{"formula": "reaction MoH2Cp2(g) + 4 Si2Cl6(g) → MoSi2(s) + 6 SiCl4(g) + 14/3 C2H2(g) + 2/3 CH4(g)", "xc": "RPBE//rev-vdW-DF2", "remark": "this method missed its lab check, putting depositions too far uphill", "electronic reaction energy ΔEr [eV]": 6.20, "Gibbs free energy change at 200 °C for gaseous reactants and products each at 1 bar [eV]": 1.34, "Gibbs free energy change at 300 °C for gaseous reactants and products each at 1 bar [eV]": 0.42, "Gibbs free energy change at 400 °C for gaseous reactants and products each at 1 bar [eV]": -0.50}
{"formula": "reaction [Al(N(CH3)2)3]2(g) + 1/2 [NiCl2]2(g) → Ni(s) + 2 Al(N(CH3)2)2Cl(g) + 2 CH3NCH2(g) + H2(g)", "xc": "RPBE//rev-vdW-DF2", "remark": "this method missed its lab check, putting depositions too far uphill", "electronic reaction energy ΔEr [eV]": 0.34, "Gibbs free energy change at 200 °C for gaseous reactants and products each at 1 bar [eV]": -2.78, "Gibbs free energy change at 300 °C for gaseous reactants and products each at 1 bar [eV]": -3.35, "Gibbs free energy change at 400 °C for gaseous reactants and products each at 1 bar [eV]": -3.92}
{"formula": "reaction Co(tmeda)Cl2(g) + CH3OH(g) → Co(s) + CH3N(CH3)CHCHN(CH3)CH3(g) + HCHO(g) + H2(g) + 2 HCl(g)", "case": "tmeda: tetramethylethylenediamine", "xc": "RPBE//rev-vdW-DF2", "remark": "this method missed its lab check, putting depositions too far uphill", "electronic reaction energy ΔEr [eV]": 2.47, "Gibbs free energy change at 200 °C for gaseous reactants and products each at 1 bar [eV]": -0.06, "Gibbs free energy change at 300 °C for gaseous reactants and products each at 1 bar [eV]": -0.47, "Gibbs free energy change at 400 °C for gaseous reactants and products each at 1 bar [eV]": -0.89}
{"formula": "reaction WH2Cp2(g) + 10 O2(g) → W(s) + 10 CO2(g) + 6 H2(g)", "xc": "rev-vdW-DF2", "remark": "this method missed its lab check, putting depositions too far uphill", "electronic reaction energy ΔEr [eV]": -40.85, "Gibbs free energy change at 200 °C for gaseous reactants and products each at 1 bar [eV]": -44.10, "Gibbs free energy change at 300 °C for gaseous reactants and products each at 1 bar [eV]": -44.65, "Gibbs free energy change at 400 °C for gaseous reactants and products each at 1 bar [eV]": -45.23}
{"formula": "reaction Co(iPr-dad)2(g) + 2 SiH3Cl(g) → CoSi2(s) + 2 iPr-dad(g) + 2 H2(g) + 2 HCl(g)", "case": "iPr-dad: 1,4-diisopropyl-1,4-diazabutadiene", "xc": "rev-vdW-DF2", "remark": "this method missed its lab check, putting depositions too far uphill", "electronic reaction energy ΔEr [eV]": 0.28, "Gibbs free energy change at 200 °C for gaseous reactants and products each at 1 bar [eV]": -1.79, "Gibbs free energy change at 300 °C for gaseous reactants and products each at 1 bar [eV]": -2.18, "Gibbs free energy change at 400 °C for gaseous reactants and products each at 1 bar [eV]": -2.58}
{"formula": "the reaction TiF4(g) + 4 SiH3CH3(g) → TiSi2(s) + 2 SiF2(g) + 4 H2(g) + 4 CH4(g)", "xc": "optB88-vdW//rev-vdW-DF2", "remark": "this method missed its lab check, putting depositions too far uphill", "electronic reaction energy ΔEr [eV]": 0.94, "Gibbs free energy change at 200 °C for gaseous reactants and products each at 1 bar [eV]": -1.73, "Gibbs free energy change at 300 °C for gaseous reactants and products each at 1 bar [eV]": -2.27, "Gibbs free energy change at 400 °C for gaseous reactants and products each at 1 bar [eV]": -2.82}
{"formula": "the reaction Ni(EtCp)2(g) + 1/2 Si2Cl6(g) + 1/2 H2(g) → NiSi(s) + 2 cyclo[C(CHCH3)CHCHCHCH](g) + 3 HCl(g)", "xc": "r2SCAN+rVV10//rev-vdW-DF2", "remark": "this method missed its lab check, putting depositions too far uphill", "electronic reaction energy ΔEr [eV]": 3.37, "Gibbs free energy change at 200 °C for gaseous reactants and products each at 1 bar [eV]": 0.96, "Gibbs free energy change at 300 °C for gaseous reactants and products each at 1 bar [eV]": 0.52, "Gibbs free energy change at 400 °C for gaseous reactants and products each at 1 bar [eV]": 0.08}
{"formula": "reaction Ir(C2H4)2Cp(g) + 2 H2(g) → Ir(s) + 5/6 CpH(g) + 11/6 C2H4(g) + 7/6 CH4(g)", "xc": "optB88-vdW//rev-vdW-DF2", "remark": "this method missed its lab check, putting depositions too far uphill", "electronic reaction energy ΔEr [eV]": -1.53, "Gibbs free energy change at 200 °C for gaseous reactants and products each at 1 bar [eV]": -2.19, "Gibbs free energy change at 300 °C for gaseous reactants and products each at 1 bar [eV]": -2.37, "Gibbs free energy change at 400 °C for gaseous reactants and products each at 1 bar [eV]": -2.54}
{"formula": "the reaction Mo(N(CH3)2)4(g) + 32/13 BH3(g) → Mo(s) + 32/13 BH2N(CH3)2(g) + 8/13 HN(CH3)2(g) + 6/13 N2(g) + 24/13 CH4(g)", "xc": "rev-vdW-DF2", "remark": "this method missed its lab check, putting depositions too far uphill", "electronic reaction energy ΔEr [eV]": -6.74, "Gibbs free energy change at 200 °C for gaseous reactants and products each at 1 bar [eV]": -7.76, "Gibbs free energy change at 300 °C for gaseous reactants and products each at 1 bar [eV]": -8.00, "Gibbs free energy change at 400 °C for gaseous reactants and products each at 1 bar [eV]": -8.24}
{"formula": "the reaction MoF6(g) + 3/2 N2H4(g) → MoN(s) + N2(g) + 6 HF(g)", "xc": "optB88-vdW//rev-vdW-DF2", "remark": "this method missed its lab check, putting depositions too far uphill", "electronic reaction energy ΔEr [eV]": 0.22, "Gibbs free energy change at 200 °C for gaseous reactants and products each at 1 bar [eV]": -3.06, "Gibbs free energy change at 300 °C for gaseous reactants and products each at 1 bar [eV]": -3.66, "Gibbs free energy change at 400 °C for gaseous reactants and products each at 1 bar [eV]": -4.28}
{"formula": "reaction 3 HfBr4(g) + 4 NH3(g) → Hf3N4(s) + 12 HBr(g)", "xc": "rev-vdW-DF2", "remark": "this method missed its lab check, putting depositions too far uphill", "electronic reaction energy ΔEr [eV]": 7.92, "Gibbs free energy change at 200 °C for gaseous reactants and products each at 1 bar [eV]": 4.07, "Gibbs free energy change at 300 °C for gaseous reactants and products each at 1 bar [eV]": 3.55, "Gibbs free energy change at 400 °C for gaseous reactants and products each at 1 bar [eV]": 3.02}
{"formula": "the reaction Pt(CH2CHCH2)2(g) → Pt(s) + 7/2 C(s) + 5/2 CH4(g)", "xc": "RPBE//rev-vdW-DF2", "remark": "this method missed its lab check, putting depositions too far uphill", "electronic reaction energy ΔEr [eV]": -3.30, "Gibbs free energy change at 200 °C for gaseous reactants and products each at 1 bar [eV]": -4.12, "Gibbs free energy change at 300 °C for gaseous reactants and products each at 1 bar [eV]": -4.28, "Gibbs free energy change at 400 °C for gaseous reactants and products each at 1 bar [eV]": -4.43}